DFT results

[r2SCAN] L12-ordered CuAu3, neutral Cu vacancy defect (v_{Cu}), under copper-rich conditions: unrelaxed E_form = 0.31 eV, Δμ_tot = 0.0 μB
[r2SCAN+rVV10] Nb2Te (space group P4/nmm, tetragonal): energy per unit area required to peel a layer from the bulk = 31.9 meV/Å², energy of exfoliation = 64 meV/atom, monolayer density of states at the Fermi level = 0.68 per eV per atom, monolayer work function = 3.92 eV, net magnetisation M of the isolated layer = 0.19 μB per formula unit
[r2SCAN] 2H-WSe2, Ti at the W position (Ti_{W}): trap level Et − Ev (0/-) = 0.12 eV, trap level Et − Ev (-/2-) = 0.51 eV
[HSE06] BAs0.892P0.108 (space group F-43m, cubic), random alloy: computed band gap including spin-orbit coupling = 1.78 eV, computed bandgap bowing coefficient b = 0.13 eV
[r2SCAN] ZnCoPdO4 (space group Imma, orthorhombic): average volume per atom = 10.5 Å3/atom
[r2SCAN] LiGdCl4 (101) surface (space group I41/a, tetragonal), Cl-terminated, with Li beneath: height of occupied surface states above the valence-band maximum (VBM) = 0.33 eV, half the trace of the surface stress tensor (tensile positive) = 0.3 N/m
[DD-RSH-CAM] B20 RuGe (space group P213), Ga on Ge's site: trap level Et − Ev (0/-) = 0.00 eV, trap depth Ec − Et (0/-) = 0.35 eV
[HSE06] BaZnPF (space group P4/nmm, tetragonal), O at the F position (O_{F}): trap level Et − Ev (0/-) = 0.05 eV, trap depth Ec − Et (0/-) = 1.18 eV
[r2SCAN] Ba2YCu5S6 (010) surface (space group C2/m, monoclinic), Ba2YCu5S6-terminated, with Ba2YCu5S6 beneath, from the bulk band edges: electron affinity (EA) = 2.90 eV
[r2SCAN] ordered In1.5Ga0.5O3 (space group Ia-3, cubic): Ga–O nearest-neighbor distance = 2.03 Å, In–O nearest-neighbor distance = 2.13 Å
[r2SCAN with HSE06 band edges] rock-salt SrO, Na at the Sr position (Na_{Sr}), at the chemical potential limit most favorable to the defect (remark: further charges may be stable): formation energy (charge +1, Fermi level at VBM) = 1.59 eV, formation energy (charge 0, Fermi level at VBM) = 0.98 eV, formation energy (charge -1, Fermi level at VBM) = 1.81 eV
[r2SCAN+rVV10] SiP (space group P-3m1): ΔEf = -0.16 eV/atom; vs observed: SiP (Cmc21): formation enthalpy = -62 kJ/mol (298 K, relative to white phosphorus)
[r2SCAN with HSE06 band edges] Mg2SnS4 (space group Pnma), Mg on Sn's site (remark: further charges may be stable): trap level Et − Ev (3+/2+) = 0.06 eV, trap depth Ec − Et (3+/2+) = 3.19 eV, trap level Et − Ev (2+/-) = 1.07 eV, trap depth Ec − Et (2+/-) = 2.17 eV, trap level Et − Ev (-/2-) = 1.37 eV, trap depth Ec − Et (-/2-) = 1.87 eV
[r2SCAN+rVV10] C12H24INaO6 (01-12) surface (space group R-3, rhombohedral), H-terminated, with H, H (out of HC), HC2O (out of H2C2O), O, H, HC (out of H3C) and H beneath, from the bulk band edges: VBM depth below vacuum = 4.94 eV
[r2SCAN+rVV10 with HSE06 band edges] Sr2ZnBiP (space group P21/m), Fe on Zn's site: ZPL energy for hole capture by the -1 charge state = 0.65 eV, relaxation energy for hole capture in charge state -1 = 0.19 eV, mean phonon energy ħω for hole capture at q = -1 = 20 meV, lower limit on the Huang–Rhys factor for hole capture by a center of charge -1 = 9.4, classical barrier for nonradiative hole capture in charge state -1 = 0.30 eV, Eem (radiative h⁺ capture, initial charge -1) = 0.47 eV
[HSE06] GaSe (space group C2/m, monoclinic), N at the Se position (N_{Se}), Wyck. 4i, x/a = 0.34, y/b = 0, z/c = 0.32: trap level Et − Ev (0/-) = 0.62 eV, trap depth Ec − Et (0/-) = 1.54 eV
[r2SCAN] Ce3Ru4Al12 (space group P63/mmc, hexagonal), neutral Ru vacancy defect (v_{Ru}), lattice site 2a (0 0 0), μ_Ru at the Ru-rich limit: unrelaxed E_form = 3.10 eV, Δμ_tot = 0.0 μB
[r2SCAN+rVV10] Sr4SnSe5 (110) surface (space group I4, tetragonal), SnSe-terminated, with SrSe beneath, from the bulk band edges: VBM depth below vacuum = 5.31 eV
[r2SCAN+rVV10 with HSE06 band edges] AgCuAl2Te4 (space group I-4), Si on Al's site, site 2b at 0 0 0.5 (remark: further charges may be stable): trap level Et − Ev (+/-) = 1.34 eV, trap depth Ec − Et (+/-) = 0.78 eV
[r2SCAN with HSE06 band edges] LaGeBO5 (space group P31, trigonal), La vacancy defect (v_{La}) (remark: further charges may be stable): zero-phonon line for electron capture in charge state -2 = 3.98 eV, lattice reorganization energy λ (e⁻ capture, initial q = -2) = 1.63 eV, mean phonon energy of the q → q − 1 electron-capture transition with q = -2 = 103 meV, Huang–Rhys factor (lower bound) for electron capture in the -2 charge state = 15.8, classical electron capture barrier for charge state -2 = 0.85 eV, peak emission energy Eem for electron capture at charge -2 (if radiative) = 2.35 eV
[r2SCAN+rVV10] KYGeS4 (10-4) surface (space group P21, monoclinic), terminated by K (out of K2Y2), with S, a half layer of K2Y2, Ge, 3 S, S, 3 S, Ge, KY2 (out of K2Y2) and Ge beneath: surface LUMO depth below the bulk conduction band minimum = 0.24 eV, half the trace of the surface stress tensor (tensile positive) = -0.1 N/m
[r2SCAN] Ba8Ni6N7 (010) surface (space group C2/c, monoclinic), terminated by 2 Ba, with 2 N beneath, from the bulk band edges: electron affinity (EA) = 2.20 eV
[DD-RSH-CAM] MgZn2S3 (space group Imm2, orthorhombic), H interstitial (H_{i}): trap level Et − Ev (+/-) = 2.73 eV, trap depth Ec − Et (+/-) = 1.79 eV
[r2SCAN] CaNiSn2 (space group Cmcm), (100) surface, ending in CaNiSn2 over CaNiSn2: work function Φ = 3.97 eV